Computed values

Within Boltzmann equation in r²SCAN, LiAg3In4Te8 (P-4) (temperature: 300) is found to have a mean lattice thermal conductivity at 300 K by the Boltzmann equation in r2SCAN of 1.72 W/(m K), a lattice thermal conductivity in its worst direction at 300 K by the Boltzmann equation in r2SCAN of 1.60 W/(m K), a ratio of the best direction's lattice thermal conductivity to the worst's at 300 K by the Boltzmann equation in r2SCAN of 1.11 and a mean width of the phonons, as a share of their frequency, in r2SCAN at 300 K of 3.6 %. Within Boltzmann equation in r²SCAN, SrCaB12O8N8 (C2, no. 5) (temperature: 300) is found to have a mean lattice thermal conductivity at 300 K by the Boltzmann equation in r2SCAN of 8.37 W/(m K), a lattice thermal conductivity in r2SCAN at 300 K in the worst direction of 2.33 W/(m K), a ratio of the lattice thermal conductivity in r2SCAN at 300 K in the best direction to that in the worst of 7.5, a mean width of the phonons, as a share of their frequency, in r2SCAN at 300 K of 1.5 % and a share of the lattice thermal conductivity that is tunnelling between modes at 300 K by the Boltzmann equation in r2SCAN of 6.39 %. half-Heusler HfIrSb (temperature: 300) was studied in Boltzmann equation in r²SCAN, where its mean lattice thermal conductivity at 300 K by the Boltzmann equation in r2SCAN equals 21.92 W/(m K), its lattice thermal conductivity in its worst direction at 300 K by the Boltzmann equation in r2SCAN equals 21.92 W/(m K), its ratio of the best direction's lattice thermal conductivity to the worst's at 300 K by the Boltzmann equation in r2SCAN equals 1.00, its mean width of the phonons, as a share of their frequency, at 300 K by the Boltzmann equation in r2SCAN equals 0.27 % and its share of the lattice thermal conductivity that is tunnelling between modes at 300 K by the Boltzmann equation in r2SCAN equals 0.31 %. Within Boltzmann equation in r²SCAN, RaCa2Sn3Te3O18 (P312, no. 149) (temperature: 300) is found to have a mean lattice thermal conductivity at 300 K by the Boltzmann equation in r2SCAN of 5.31 W/(m K), a lattice thermal conductivity in r2SCAN at 300 K in the worst direction of 2.21 W/(m K), a ratio of the lattice thermal conductivity in r2SCAN at 300 K in the best direction to that in the worst of 3.1, a mean width of the phonons, as a share of their frequency, in r2SCAN at 300 K of 1.0 % and a share of the lattice thermal conductivity that is tunnelling between modes at 300 K by the Boltzmann equation in r2SCAN of 5.11 %. the copper scandium selenide Cu5Sc3Se7 (P3, no. 143) (temperature: 300) was studied in Boltzmann equation in r²SCAN+rVV10, where its mean lattice thermal conductivity at 300 K by the Boltzmann equation in r2SCAN equals 1.04 W/(m K), its lattice thermal conductivity in its worst direction at 300 K by the Boltzmann equation in r2SCAN equals 0.94 W/(m K), its ratio of the best direction's lattice thermal conductivity to the worst's at 300 K by the Boltzmann equation in r2SCAN equals 1.16 and its mean width of the phonons, as a share of their frequency, at 300 K by the Boltzmann equation in r2SCAN equals 6.77 %. Within Boltzmann equation in r²SCAN, CuBeAlO3 (P3m1) (temperature: 300, grain: 20) is found to have a mean lattice thermal conductivity at 300 K by the Boltzmann equation in r2SCAN of 68.44 W/(m K), a lattice thermal conductivity in its worst direction at 300 K by the Boltzmann equation in r2SCAN of 55.21 W/(m K), a ratio of the best direction's lattice thermal conductivity to the worst's at 300 K by the Boltzmann equation in r2SCAN of 1.36, a mean width of the phonons, as a share of their frequency, at 300 K by the Boltzmann equation in r2SCAN of 0.80 %, a share of the lattice thermal conductivity that is tunnelling between modes at 300 K by the Boltzmann equation in r2SCAN of 0.25 % and a mean lattice thermal conductivity in r2SCAN at 300 K in grains of 20 nm of 17.8 W/(m K). Within Boltzmann equation in r²SCAN, ordered Mg0.5Zn0.5O (P-4m2, no. 115) (temperature: 300) is found to have a mean lattice thermal conductivity at 300 K by the Boltzmann equation in r2SCAN of 42.64 W/(m K), a lattice thermal conductivity in r2SCAN at 300 K in the worst direction of 33.7 W/(m K), a ratio of the best direction's lattice thermal conductivity to the worst's at 300 K by the Boltzmann equation in r2SCAN of 1.40, a mean width of the phonons, as a share of their frequency, at 300 K by the Boltzmann equation in r2SCAN of 0.84 % and a share of the lattice thermal conductivity that is tunnelling between modes at 300 K by the Boltzmann equation in r2SCAN of 0.31 %. BeSiN2 (P-4m2, no. 115) (temperature: 300, grain: 20) was studied in Boltzmann equation in r²SCAN, where its mean lattice thermal conductivity at 300 K by the Boltzmann equation in r2SCAN equals 271.58 W/(m K), its lattice thermal conductivity in its worst direction at 300 K by the Boltzmann equation in r2SCAN equals 173.15 W/(m K), its ratio of the best direction's lattice thermal conductivity to the worst's at 300 K by the Boltzmann equation in r2SCAN equals 1.85, its mean width of the phonons, as a share of their frequency, at 300 K by the Boltzmann equation in r2SCAN equals 0.13 %, its share of the lattice thermal conductivity that is tunnelling between modes at 300 K by the Boltzmann equation in r2SCAN equals 0.03 % and its mean lattice thermal conductivity in r2SCAN at 300 K in grains of 20 nm equals 38.3 W/(m K). BeCO3 (P4122) (temperature: 300, grain: 20) was studied in Boltzmann equation in r²SCAN, where its mean lattice thermal conductivity at 300 K by the Boltzmann equation in r2SCAN equals 4.61 W/(m K), its lattice thermal conductivity in its worst direction at 300 K by the Boltzmann equation in r2SCAN equals 2.69 W/(m K), its ratio of the best direction's lattice thermal conductivity to the worst's at 300 K by the Boltzmann equation in r2SCAN equals 2.08, its mean width of the phonons, as a share of their frequency, at 300 K by the Boltzmann equation in r2SCAN equals 3.51 %, its share of the lattice thermal conductivity that is tunnelling between modes at 300 K by the Boltzmann equation in r2SCAN equals 10.03 % and its mean lattice thermal conductivity in r2SCAN at 300 K in grains of 20 nm equals 3 W/(m K). Within Boltzmann equation in r²SCAN+rVV10, MgCd2As2 (P42/nmc) (temperature: 300) is found to have a mean lattice thermal conductivity at 300 K by the Boltzmann equation in r2SCAN of 1.12 W/(m K), a lattice thermal conductivity in its worst direction at 300 K by the Boltzmann equation in r2SCAN of 1.11 W/(m K), a ratio of the best direction's lattice thermal conductivity to the worst's at 300 K by the Boltzmann equation in r2SCAN of 1.02, a mean width of the phonons, as a share of their frequency, in r2SCAN with dispersion forces at 300 K of 3.5 % and a share of the lattice thermal conductivity that is tunnelling between modes in r2SCAN with dispersion forces at 300 K of 21 %. Within Boltzmann equation in r²SCAN+D4, ZrI2 (P63/mmc) (temperature: 300) is found to have a mean lattice thermal conductivity at 300 K by the Boltzmann equation in r2SCAN of 9.59 W/(m K), a lattice thermal conductivity in its worst direction at 300 K by the Boltzmann equation in r2SCAN of 0.93 W/(m K), a ratio of the best direction's lattice thermal conductivity to the worst's at 300 K by the Boltzmann equation in r2SCAN of 15.00, a mean width of the phonons, as a share of their frequency, at 300 K by the Boltzmann equation in r2SCAN of 0.69 % and a share of the lattice thermal conductivity that is tunnelling between modes at 300 K by the Boltzmann equation in r2SCAN of 0.23 %. the magnesium aluminum tin antimonide MgAl2SnSb4 (I-4, no. 82) (temperature: 300) was studied in Boltzmann equation in r²SCAN+rVV10, where its mean lattice thermal conductivity at 300 K by the Boltzmann equation in r2SCAN equals 14.71 W/(m K), its lattice thermal conductivity in its worst direction at 300 K by the Boltzmann equation in r2SCAN equals 13.01 W/(m K), its ratio of the best direction's lattice thermal conductivity to the worst's at 300 K by the Boltzmann equation in r2SCAN equals 1.20, its mean width of the phonons, as a share of their frequency, at 300 K by the Boltzmann equation in r2SCAN equals 0.63 % and its share of the lattice thermal conductivity that is tunnelling between modes at 300 K by the Boltzmann equation in r2SCAN equals 0.35 %. Within Boltzmann equation in r²SCAN, Be2SiO4 (I-42d, no. 122) (temperature: 300) is found to have a mean lattice thermal conductivity at 300 K by the Boltzmann equation in r2SCAN of 85.16 W/(m K), a lattice thermal conductivity in its worst direction at 300 K by the Boltzmann equation in r2SCAN of 84.29 W/(m K), a ratio of the best direction's lattice thermal conductivity to the worst's at 300 K by the Boltzmann equation in r2SCAN of 1.02, a mean width of the phonons, as a share of their frequency, at 300 K by the Boltzmann equation in r2SCAN of 0.31 % and a share of the lattice thermal conductivity that is tunnelling between modes at 300 K by the Boltzmann equation in r2SCAN of 0.73 %. CaEuB12O8N8 (C2, no. 5) (temperature: 300) was studied in Boltzmann equation in r²SCAN (remark: without scattering by spins), where its mean lattice thermal conductivity at 300 K by the Boltzmann equation in r2SCAN equals 7.91 W/(m K), its lattice thermal conductivity in r2SCAN at 300 K in the worst direction equals 1.95 W/(m K) and its ratio of the lattice thermal conductivity in r2SCAN at 300 K in the best direction to that in the worst equals 8.8. Within Boltzmann equation in r²SCAN+rVV10, ordered GeSe0.5S0.5 (Pmc21, no. 26) (temperature: 300) is found to have a mean lattice thermal conductivity at 300 K by the Boltzmann equation in r2SCAN of 4.84 W/(m K), a lattice thermal conductivity in its worst direction at 300 K by the Boltzmann equation in r2SCAN of 1.59 W/(m K), a ratio of the best direction's lattice thermal conductivity to the worst's at 300 K by the Boltzmann equation in r2SCAN of 6.00, a mean width of the phonons, as a share of their frequency, at 300 K by the Boltzmann equation in r2SCAN of 1.22 % and a share of the lattice thermal conductivity that is tunnelling between modes at 300 K by the Boltzmann equation in r2SCAN of 2.94 %. Within Boltzmann equation in r²SCAN, the lithium lanthanum arsenide Li6LaAs3 (R-3m, no. 166) (temperature: 300) is found to have a mean lattice thermal conductivity at 300 K by the Boltzmann equation in r2SCAN of 2.13 W/(m K), a lattice thermal conductivity in its worst direction at 300 K by the Boltzmann equation in r2SCAN of 1.84 W/(m K), a ratio of the best direction's lattice thermal conductivity to the worst's at 300 K by the Boltzmann equation in r2SCAN of 1.24, a mean width of the phonons, as a share of their frequency, at 300 K by the Boltzmann equation in r2SCAN of 4.50 % and a share of the lattice thermal conductivity that is tunnelling between modes at 300 K by the Boltzmann equation in r2SCAN of 17.00 %.